First-principles data

- Ag₂SrO₂ (P3̄m1, no. 164), lattice parameters set to Na₂SrO₂ values: PBEsol bulk modulus 110 GPa
- Na₂ZrTeO₆ (R3̄, no. 148): MACE-MPA-0 (machine-learned potential) volume 12.5 Å³ per atom
- Hf₆SnBi₂ (P6̄2m, no. 189), ordered, space group P6̄2m, 42% unlike pairs: r2SCAN (remark: doubtful: a label or description may not fit the structure that was computed) energy relative to the P-62m order with 50% unlike pairs 33.09 meV/atom
- Mg₆SnO₈ (Fm3̄m, no. 225), -1.5% (001) biaxial strain: MACE-MPA-0 (machine-learned potential) energy relative to the unstrained cell 3.398 meV/atom, mean in-plane stress, positive in tension -3.446 GPa
- Ti₂PdNiSi₄ (Pm, no. 6): PBEsol energy of formation -0.61 eV per atom
- TiMnPdCd (Pmmm), -1.5% biaxial strain in the (010) plane: MS0 (remark: doubtful) density of states within about 0.2 eV of the Fermi level 0.707 states/eV per atom, mean Fermi velocity 3.536 10⁵ m/s, spin polarisation near the Fermi level -16.28 %, largest spin moment on one atom 3.241 μB
- Al₇P₄Sb₃ (R3, no. 146), -2% (112̄0) biaxial strain: HSE06 theoretical band gap 1.62 eV
- ordered Hf₀.₇₅Ti₀.₂₅O₂ (Pmmm, no. 47): PBEsol theoretical smallest direct gap 1.702 eV
- HfNbSi₂C₄ (P3m1, no. 156): LAK energy of formation -0.08 eV per atom
- Hf₄O₄TeS₃ (I4mm, no. 107), ordered, space group I4mm, 57% unlike pairs: rev-vdW-DF2 volume 16.5 Å³ per atom
- Hg₄AgAl₃ (P4/mmm, no. 123): HSE06 energy of formation 0.15 eV per atom
- Sc₂TiN₃ (Cmmm, no. 65): HSE06 density of states within about 0.4 eV of the Fermi level 0.176 states/eV per atom
- ordered Ga₀.₈₇₅Al₀.₁₂₅Te₀.₃₇₅Se₀.₆₂₅ (P3m1, no. 156): HSE06+D3(BJ) theoretical smallest direct gap 1.374 eV, hole mass (harmonic mean over directions) 0.325 m_e
- Ge6SSe4Te (P3m1): sX-LDA theoretical smallest direct gap 0.748 eV
- Ru3Ir2Co5 (P3m1): r2SCAN net moment 1.00 μB per atom
- ZrPt₂ (Immm, no. 71): SevenNet-0 (machine-learned potential) energy of formation -1.02 eV per atom